Computed values

With rev-vdW-DF2//r2SCAN+rVV10, we obtain for EtSH adsorbed on bare amorphous HfO2 (coverage 0.84 per nm², reacted: split into C2H5S (on Hf) and H (on O), 1 S-H bond opened) (remark: not checked against measurements; one small patch, and a learned potential made the glass; other products may be lower) a reactive adsorption energy from the gas (negative if exothermic) of -1.85 eV.
With DFT (LDA), we obtain for wurtzite AlN co-doped with 25% Mg and 25% Hf on the cation sublattice, with the dopants filling adjacent basal planes one after another (no applied stress or strain, modeled with an Al24Mg12Hf12N48 cell) (remark: the same calculation in r2SCAN+rVV10 missed its lab check) an ε∞,⊥ of 5.52 and an electronic contribution-only relative permittivity ε∞,33, 3 ∥ c of 5.58.
With DFT-r2SCAN, we obtain for the Cl–C complex (Cl_{O}–C_{Al}) in sapphire (aluminium oxide) (charge +1, C1 symmetry, local vibrational mode: the 3rd highest of 3) (remark: may lie within the host's longitudinal optical band) a fraction of the mode's kinetic energy localized on the defect's C atom of 0.32, a modal KE fraction (O neighbour, 1.42 Å from defect C) of 0.20, a modal KE fraction (O neighbour, 1.41 Å from defect C) of 0.17, a modal KE fraction (O neighbour, 1.36 Å from defect C) of 0.15 and a vibration angle of the defect's C atom with respect to the c-axis of 83 °.
With r2SCAN + defect scattering theory, we obtain for interstitial O next to a vacancy of Al in Al5W (P6322) (vacancy on the 2b Al site, in a hole beside the vacant site) (remark: not checked against measurements; only the initial slope, as a whole at.% may add far less) an orientationally averaged specific residual resistivity (dilute limit) of 27.8 μΩ cm per at.%, a dilute-limit defect resistivity per at.% for current along a of 26.0 μΩ cm per at.% and an out-of-plane (c-axis) residual resistivity per at.%, dilute limit of 31.4 μΩ cm per at.%.
With PBE0-D3(BJ)/SMD//B3LYP-D4, we obtain for the oxidation of the Ge–Ge bond in the germanium cluster model Ge(GeH3)2(OH)–GeH3 by peracetic acid in aqueous solution (extra explicit H2O: 3, etchant: 1 mol/L, mechanism: one-step oxidation) (remark: this method missed its lab check) a ΔG‡ relative to separated reactants for 2 Ge-O bonds forming, Ge-Ge bond breaking, O-O bond breaking and H transfer, 25 °C of 107.1 kJ/mol.
With r2SCAN+rVV10, we obtain for a Ti atom (in Cl3Ti; bonded to 3 Cl, and to O and F of the surface) of reacted TiCl4 (split into Cl3Ti (on F, O and Zn) and Cl (on Zn)) on wurtzite ZnO(10-10) face after fluorination to 11.9 F atoms per nm² (adsorbate coverage of 0.75 per nm²) (remark: the surface is metastable, as it has a lower form; other products may be lower) a length of the shortest titanium–chlorine bond of 2.18 Å, a maximum bond distance r_max(Ti–Cl) of 2.61 Å, a d(Ti–O_surf) of 1.80 Å, a d(Ti–F_surf) of 1.86 Å and a perpendicular height above the outermost heavy atom of the adsorbate-free substrate of 0.2 Å.
With rev-vdW-DF2, we obtain for an ordered monolayer of the phosphonic acid C8H19O3P (R-PO(OH)2 → RPO3H* + H*, R = octyl, H* on a surface anion) on clean rutile SnO2 (110) surface (3.11 × 10¹⁴ molecules/cm², 2 per cell) (remark: this kind of calculation missed its lab check; sensitive to the slab's thickness; such changes were mostly too negative; a proton has passed between the heads, so the equation gives their average form) a work function change upon coating (vacuum level shift, no band bending) of -1.38 eV.
With ωB97M-V//r2SCAN+rVV10, we obtain for the reaction In(CH3)3(g) → In(CH3)2* + CH3* (dissociative adsorption; In(CH3)2 goes to the Sb atom and CH3 to the Ga atom) at two bonded surface atoms (bare Ga and bare Sb) on clean (110) surface of GaSb (1.58 nm² surface cell) (remark: not checked against measurements) an adsorption energy before reaction (negative if bound) of -0.79 eV and an E(product) − E(separated reactants) of -1.77 eV.
Calculations on a capacitor at V = 0 (film: wurtzite Zn0.67Mg0.33O (0001), both electrodes: RhAl (001) with Rh termination) (film of 8 cation planes, ordered alloy, rarer cation arranged in zigzag chains, RhAl in the CsCl structure strained in-plane to the film, abrupt interfaces and a single domain, plane 1 at the interface P points away from) with r2SCAN+rVV10 (remark: not checked against measurements; the electrode is strained by up to 5.8%) yield an out-of-plane polar displacement of cations relative to anions in cation layer 7 of 0.61 Å and an out-of-plane polar displacement of cations relative to anions in cation layer 8 of 0.68 Å.
With DFT-PBEsol, we obtain for the Zr adatom on single-layer 1T-SnS2 (remark: the same calculation in r2SCAN+rVV10 missed its lab check on metal adatoms) an energy of adsorption from the free atom (negative for stable adsorption) of -7.253 eV.
Calculations on an ordered monolayer of the alkene C6H12 (Si-H* + R-CH=CH2 → Si-CH2CH2R*, R = butyl) on (110) face of Si with one Si–H bond per top-layer atom (4.79 × 10¹⁴ molecules/cm², 2 per cell) with rev-vdW-DF2 (remark: this kind of calculation missed its lab check) yield an adlayer thickness from the outermost atom of the uncoated surface to that of the adsorbates, disregarding hydrogen of 8.0 Å.
With PBEsol on HSE06 geometries, we obtain for the H–N complex (H_{i}–N_{O}) in α-quartz germanium oxide (charge +1, spin 1/2, about C1 symmetry, nucleus: O with 2 Ge at 1.74 to 1.75 Å, 3.27 Å from the atom with the most spin) an isotropic ¹⁷O hyperfine constant A_iso of -3.15 MHz, a ¹⁷O anisotropic HFCC A_aniso (A∥ = A_iso + 2A_aniso) of -2.58 MHz, a ¹⁷O quadrupolar coupling constant CQ of -7.04 MHz and a local spin population from Voronoi analysis of 0.016 electrons.
Calculations on adsorbed atomic Cl on Co/Si-terminated, (100)-oriented CoSi predosed with O to a coverage of 10.2 × 10¹⁴ atoms/cm² (surface cell area 1.17 nm²) with rev-vdW-DF2 (remark: this method missed its lab check on clean surfaces; the surface itself rearranges; the layer rearranges into a lower form than its reference; may include a further rebuilding of the surface) yield an adsorption energy E_ads (negative = bound) of -3.28 eV and a weakening of adsorption relative to the clean surface (positive if weaker) of 0.17 eV.
Calculations on amorphous W64B20N16 with one added Li atom (optimized from starting points in the largest free-volume pockets, avg. over sites) with DFT-r2SCAN (remark: a learned potential made the glass) yield a q_Bader(Li) at the energy minimum of 0.83 e, a Bader volume of Li at its equilibrium site of 2.4 Å³, a μ(Li) at the equilibrium site of 0 Bohr magnetons and a minimum interatomic distance to Li at its resting site of 1.88 Å.
With DFT-r2SCAN, we obtain for Be on Ga's site in β-Ga2O3 (C2/m) (charge 0, at a 4-fold site of Ga, Cs symmetry, atom: the defect's Be, with 4 O as neighbours) an Einstein frequency along the stiffest axis (all other atoms fixed) of 689 cm⁻¹, a ν̃_E (intermediate-stiffness axis, all other atoms fixed) of 630 cm⁻¹ and a ν̃_E (softest axis, all other atoms fixed) of 367 cm⁻¹.
With ωB97X-D3(BJ), we obtain for the gas-phase proton-transfer reaction WO2ClI + HI → WO2I2 + HCl an entropy change from separated reactants to the transition state on the singlet potential energy surface at 298 K and 1 bar of -152.0 J/(mol K) and a vibrational zero-point component of Δ‡H on the singlet PES referenced to the separated reactants of -2.2 kJ/mol.
Calculations on the vacancy–Ge complex (V_{Si}–Ge_{Si}) in alpha-quartz silicon(IV) oxide (ground-state structure at each charge state q) with DD-r2SCAN (remark: depends on the cell's size; the supercell may bias an open shell's anisotropy; not checked against measurements) yield a P_min (q = -1, EF at VBM), lowest principal value of the elastic dipole tensor Pij (P > 0 for expansion) of -28.7 eV, an elastic dipole tensor, middle principal component, q = -1, EF at VBM, positive if the defect expands the lattice of -10.2 eV and a P_max(q = -1, EF = E_VBM), largest eigenvalue of the elastic dipole tensor (positive = expansion) of 8.8 eV.
Calculations on the reaction Rh(acac)(cod)* + O* → Rh(acac)* + cyclo[CH(O)CH2CH2CHCHCH2CH2CH]* on Rh(111) precovered with 7.6 O per nm² (1.57 nm² cell, acac: acetylacetonate, cod: 1,5-cyclooctadiene) with harmonic transition-state theory on RPBE//rev-vdW-DF2 (remark: the layer rearranges into a higher form than its reference, and a lower one may exist; the layer has a lower arrangement that the search missed; the barrier may be too high, as the path starts above the reactants' lowest state; the search may have missed a lower arrangement of the layer; the barrier may be too low, as DFT didn't follow the whole path; DFT didn't follow the whole path; may be too fast, as any rise to the separated fragments isn't counted) yield a common logarithm of the rate constant of the forward reaction in s⁻¹ per site, at 200 °C and unit coverages of -38.2, a common logarithm of the rate constant of the forward reaction in s⁻¹ per site, at 300 °C and unit coverages of -29.5 and a common logarithm of the rate constant of the forward reaction in s⁻¹ per site, at 400 °C and unit coverages of -23.4.
With HSE06 on r2SCAN geometries, we obtain for an O atom (bonded to 2 Ga and 1 Zn; 3.10 Å from the defect) at an O vacancy (charge +2; the missing O was bonded to 1 In and 2 Ga; nearest metals Ga at 2.3 Å, Ga at 2.4 Å, In at 2.6 Å, Zn at 2.8 Å and Ga at 3.1 Å) in amorphous In-Ga-Zn-O (In:Ga:Zn = 2:3:1) (remark: such values missed their lab check; a learned potential made the glass; includes a lasting rearrangement of the glass; the sign means little, as η is near 1) an electric quadrupole coupling constant C_Q of the O-17 nucleus of -4.31 MHz.
Calculations on an ordered monolayer of the sulfonic acid C18H38O3S (R-SO3H → RSO3* + ½ H2, R = octadecyl) on bare W(110) (3.54 molecules per nm², 1 per cell) with optB88-vdW on rev-vdW-DF2 geometries (remark: this kind of calculation missed its lab check; such changes were mostly too negative; noisy by about 0.05 eV) yield a work function shift ΔΦ on coating of -3.05 eV.
With r2SCAN with HSE06 band edges, we obtain for interstitial Ar in MgZn7Se8 (F-43m) (an ordered alloy, with the pure elements as reservoirs) (remark: a lower state may be missing; not checked against measurements) a formation energy ΔEf with the Fermi level at the center of the bandgap of 3.60 eV and an energetically most favorable charge state, Fermi level halfway between VBM and CBM of 0.00 e.
Calculations on intact Si–O bond near the amorphous La2O3/amorphous SiO2 interface (2.7 Å into the amorphous SiO2 from interface 1, total charge 0, reaction: among the atoms of Si-O + HF, a step that breaks La-F, La-O, La-O, La-O, La-F, O-Si and O-H and forms La-O, La-O, La-O, La-O, La-H, O-H and Si-F) with DFT-r2SCAN (remark: one path at one site in one model; a more direct path may be much lower; may include a change elsewhere in the stack; the top is that of the reactants' approach, before the bond breaks; only H's modes are counted, with one too many at the saddle; not checked against measurements) yield a ZPE correction to the forward barrier (H) of 0.000 eV, a zero-point vibrational energy (ZPVE) correction to the forward barrier height, deuterium case of 0.000 eV, a zero-point shift of the backward barrier, protium of -0.002 eV, a zero-point vibrational energy correction to the reverse activation barrier, deuterium isotope of -0.002 eV, a reaction-energy shift from zero-point motion for ¹H of 0.002 eV and a zero-point energy correction to the reaction energy, with deuterium of 0.002 eV.
With DD-RSH-CAM, we obtain for Na on Ga's site in ZnInGaO4 (R3m) a magnitude of the Na displacement from its lattice site for defect charge 0 of 0.07 Å.
With DFT-r2SCAN, we obtain for S interstitial migration in zirconium disilicide (#63) (at the energy minimum S displaces one Si atom and sits on its lattice site) (remark: not checked against measurements) an activation energy for migration along [100] neglecting zero-point energy of 1.11 eV and a ZPE-corrected diffusion barrier along [100] of 1.10 eV.
With r2SCAN+rVV10 on rescaled r2SCAN geometries, we obtain for bromine trapped by the nickel vacancy in dinickel silicide (#62) (lowest-energy Ni site, Br with 9 Ni + 1 Si neighbours, plus an Si_Ni antisite made by relocating one Si from its own site) (remark: not checked against measurements; the whole cell distorts with the interstitial, so it may depend much on the cell's size; the small cell strains the interstitial, raising its energy; includes the vacancy's move to another kind of site) a vacancy trapping energy of interstitial bromine neglecting zero-point energy (positive when trapping is favorable) of 3.11 eV and an energy released when the vacancy captures an interstitial Br atom (positive if exothermic, with r²SCAN zero-point correction) of 3.11 eV.
Calculations on an O atom (bonded to 3 In and 2 Zn; 3.33 Å from the defect) at an O vacancy (charge +2; the missing O was bonded to 4 In; nearest metals In at 2.4 Å, In at 2.4 Å, In at 2.5 Å, In at 2.6 Å and Zn at 3.7 Å) in amorphous In-Zn oxide (In:Zn = 5:1) with DFT-r2SCAN (remark: not checked against measurements; a learned potential made the glass; without the cell's charged background, about 0.2 eV higher per unit of positive charge; with the core hole its sign may differ) yield an O 1s binding energy shift without final-state effects, relative to the O average in the defect-free film of 0.33 eV and an O 1s binding energy shift in the initial-state approximation, relative to the same atom without the defect of 0.21 eV.
Calculations on a C atom (bonded to O and Co) of intact adsorbed Co(CO)3(NO) on clean Mo(110) (adsorbate coverage of 0.89 per nm²) with r2SCAN+rVV10 yield a bond distance R(C–O) of 1.14 Å, a bond distance R(C–Co) of 1.76 Å and a perpendicular height above the outermost heavy atom of the adsorbate-free substrate of 3.8 Å.
With LAK on r2SCAN geometries, we obtain for a Zn atom (bonded to 4 O; 3.73 Å from the defect) at interstitial H (charge -1; as H on metal; nearest metals Zn at 1.6 Å, Zn at 1.9 Å, In at 2.0 Å, Zn at 2.2 Å and In at 3.4 Å) in amorphous In-Ga-Zn-O (In:Ga:Zn = 5:1:6) (remark: such values missed their lab check; a learned potential made the glass; usually not the lowest form at this charge) a ⁶⁷Zn quadrupole coupling constant (C_Q) of 15.3 MHz.
With r2SCAN with HSE06 band edges, we obtain for Pd on Nb's site in ferroelectric LiNbO3 (R3c) (in the growth that favours it most, with chemical potentials relative to the elements of -0.08 eV for Pd and -7.72 eV for Nb) (remark: not checked against measurements) a formation energy in the +2 charge state with the Fermi level at the valence band maximum of 0.46 eV, a formation energy in the +1 charge state with the Fermi level at the valence band maximum of 1.69 eV, a formation energy in the -1 charge state with the Fermi level at the valence band maximum of 4.53 eV, a formation energy in the -2 charge state with the Fermi level at the valence band maximum of 7.69 eV, a formation energy in the -3 charge state with the Fermi level at the valence band maximum of 10.98 eV and a formation energy in the -4 charge state with the Fermi level at the valence band maximum of 15.40 eV.
With PBEsol ΔSCF on r2SCAN+rVV10 geometries, we obtain for a Hf atom (in Cl3Hf; bonded to 3 Cl, and to 3 O of the surface) of reacted HfCl4 (split into Cl3Hf (on In and O) and Cl (on In)) on bare (111) surface of cubic bixbyite In2O3 (adsorbate coverage of 0.56 per nm²) (remark: its lab check passed, but had no case like this; its calibration, in a metal, may not carry over; other products may be lower; less sure for a transition metal in a compound) a BE(Hf 4f7/2) relative to E_vac of the surface prior to adsorption (single-line experimental calibration) of 21.78 eV.
Calculations on the AlHBr–Br bond-breaking step AlHBr2* → AlHBr* + Br* on Al-terminated D023-ZrAl3(110) with harmonic transition-state theory on r2SCAN+rVV10//rev-vdW-DF2 (remark: the same calculation in rev-vdW-DF2 missed its lab check on barriers) yield a log10(k1/s⁻¹), forward step, T = 200 °C of 9.6, a log10(k1/s⁻¹), forward step, T = 300 °C of 10.1, a log10(k1/s⁻¹), forward step, T = 400 °C of 10.5, a log10 of the reverse rate constant in s⁻¹ at 300 °C, per site at unit coverages of 11.4 and a log10 of the reactive sticking coefficient at 300 °C of 0.0.
With binary-encounter-Bethe (BEB) theory on G0W0 levels//ωB97X-D3(BJ), we obtain for gaseous GaCl2(Me-amd) (name: dichloro(N,N'-dimethylacetamidinato)gallium) (remark: not checked against measurements) a Maxwellian electron-impact ionization rate coefficient at Te = 2 eV of 5.8e-16 m³/s, a Maxwellian electron-impact ionization rate coefficient at Te = 3 eV of 4.8e-15 m³/s, a Maxwellian electron-impact ionization rate coefficient at Te = 5 eV of 3.2e-14 m³/s and a Maxwellian electron-impact ionization rate coefficient at Te = 10 eV of 1.7e-13 m³/s.